Simulation summary

HgInBr4 in P-1
functional: r2SCAN+D3(BJ)
hole mass (harmonic mean over directions): 1.250 m_e